DFT results

MACE-MPA-0 (machine-learned potential) predicts that antimony at the tellurium position (SbTe) (next to 3 Na, 1 Sr and 2 Th) in Na2SrThTe4 (P2/m, monoclinic) (1 of 16 replaced) has an energy of substitution of 1.6 eV.
DFT-r2SCAN predicts that Ga substituting for Ge in stannite Cu2CdGeSe4 (I-42m) (1 in 4) has an energy of substitution of -0.9 eV.
rVV10 predicts that P substituting for S (site 1 of 7) in Mo2V2S7Se (P1) (1 in 14) has an energy of substitution of 1.7 eV.
DFT-PBEsol predicts that W substituting for Ti in Ti6Co7Al16 (Fm-3m) (1 in 6) has an energy of substitution of 0.7 eV.
PET-MAD-S 1.6 (machine-learned potential) predicts that Te substituting for Si in β-MoSi2 (P6222) (1 in 18) has an energy of substitution of 3.6 eV.
DFT-PBEsol predicts that copper at the hafnium position (CuHf) (6-fold site) in Hf3Si2 (P4/mbm, tetragonal) (1 of 18 replaced) has an energy of substitution of 3.0 eV.
DFT-PBEsol predicts that Lu substituting for Sr (3-fold site) in Sr2ZnAsBi (P-1) (1 in 12) has an energy of substitution of 0.7 eV.
DFT-PBEsol gives tantalum at the scandium position (TaSc) in ScHfIr2 (P4/mmm, tetragonal) (1 of 8 replaced) an energy of substitution of 1.6 eV.
DFT-PBEsol predicts that ruthenium at the silicon position (RuSi) in C54-TiSi2 (1 of 24 replaced) has an energy of substitution of 1.5 eV.
DFT-PBEsol gives silver at the titanium position (AgTi) (site 2 of 3) in MgTi5Ni6 (C2/m, monoclinic) (1 of 10 replaced) an energy of substitution of 0.3 eV.
DFT-r2SCAN gives As substituting for N in Ba2NH (P-3m1) (1 in 9) an energy of substitution of -0.1 eV.
vdW-DF-cx gives cesium at the barium position (CsBa) in Ba2CaS3 (P-3m1, trigonal) (1 of 8 replaced) (remark: doubtful: it includes the strain energy of another functional's geometry) an energy of substitution of 3.7 eV.
PET-OMAD-S (machine-learned potential) predicts that platinum at the germanium position (PtGe) in thortveitite-type In2Ge2O7 (C2/m, monoclinic) (1 of 6 replaced) has an energy of substitution of 5.9 eV.
DFT (LDA) gives bismuth at the indium position (BiIn) in chalcopyrite CuInS2 (I-42d, tetragonal) (1 of 8 replaced) (remark: doubtful: it includes the strain energy of another functional's geometry) an energy of substitution of 1.8 eV.
DFT-HSE06 gives Ta substituting for Pt in B20 PtAl (P213) (1 in 32) an energy of substitution of 3.8 eV.
r2SCAN-L predicts that Rb substituting for K (site 1 of 2) in K3Ta2PbO9 (P-3m1) (1 in 6) (remark: doubtful: it includes the strain energy of another functional's geometry) has an energy of substitution of 0.3 eV.
MACE-MPA-0 (machine-learned potential) predicts that Mn substituting for Fe in FeCo3PtNi3 (R-3m) (1 in 4) has an energy of substitution of -0.1 eV.
DFT-HSE06 predicts that magnesium at the scandium position (MgSc) in CaScPt2Ga2 (P-3m1, trigonal) (1 of 6 replaced) has an energy of substitution of 1.2 eV.
r2SCAN+D4 gives O substituting for As (site 3 of 3) in InGa5PAs5 (P2) (1 in 10) an energy of substitution of -0.5 eV.
DFT-r2SCAN predicts that tin at the platinum position (SnPt) in Pt2Si (I4/mmm, tetragonal) (1 of 16 replaced) (remark: doubtful) has an energy of substitution of 3.3 eV.
DFT-PBEsol predicts that copper at the nickel position (CuNi) in Ti4Ni2O (Fd-3m, cubic) (1 of 8 replaced) has an energy of substitution of 0.7 eV.
DFT-r2SCAN predicts that phosphorus at the sulfur position (PS) in Nb5S4 (I4/m, tetragonal) (1 of 12 replaced) has an energy of substitution of 0.2 eV.
DFT-PBEsol gives boron at the germanium position (BGe) in β-NaFeO2-type ZnGeN2 (1 of 8 replaced) an energy of substitution of 0.9 eV.
r2SCAN+SOC gives zirconium at the scandium position (ZrSc) in Sc2IrCu (Fm-3m, cubic) (1 of 16 replaced) an energy of substitution of 0.3 eV.
MACE-MPA-0 (machine-learned potential) gives ruthenium at the iron position (RuFe) in Nb2FeB2 (P4/mbm, tetragonal) (1 of 6 replaced) an energy of substitution of -0.2 eV.
SOGGA11 predicts that germanium at the antimony position (GeSb) (4-fold site) in Sr2Ir4InSb3 (C222, orthorhombic) (1 of 9 replaced) (remark: doubtful: it includes the strain energy of another functional's geometry) has an energy of substitution of 0.2 eV.
PET-OMat-S (machine-learned potential) gives Ge substituting for Al in Fe3Ni4Al (C2/m) (1 in 4) an energy of substitution of 0.6 eV.
DFT-HSE06 gives Pb substituting for Cu in CuBS2 (I-42d) (1 in 8) (remark: doubtful: it includes the strain energy of another functional's geometry) an energy of substitution of 5.0 eV.
r2SCAN+SOC gives beryllium at the palladium position (BePd) in B2 PdIn (1 of 16 replaced) (remark: doubtful) an energy of substitution of 2.3 eV.
DFT-HSE06 predicts that platinum at the gold position (PtAu) (5-fold site) in Sr2Au3Sn4Ge (C222, orthorhombic) (1 of 9 replaced) has an energy of substitution of -1.0 eV.
r2SCAN+SOC predicts that molybdenum at the tantalum position (MoTa) in ZrTaIr2Si2 (P21/m, monoclinic) (1 of 4 replaced) (remark: doubtful: it includes the strain energy of another functional's geometry) has an energy of substitution of 0.8 eV.
DFT-PBEsol gives La substituting for Zr (4-fold site) in Zr3GeO8 (I-42m) (1 in 6) an energy of substitution of 3.1 eV.